crystal	space group	system	method	nuclear quadrupole coupling constant (NQCC) of gallium-69 [MHz]	local spin population from Voronoi analysis [electrons]
beta-Ga2O3	C2/m	Be on Ga's site next to Si on Ga's site, charge +1, spin 1/2, on the Ga site with 4 O at a mean 1.84 Å and the Ga site with 4 O at a mean 1.84 Å, about Cs symmetry, nucleus: Ga with 4 O at 1.83 to 1.89 Å, 4.37 Å from the atom with the most spin	r2SCAN on HSE06 geometries	19.4	-0.001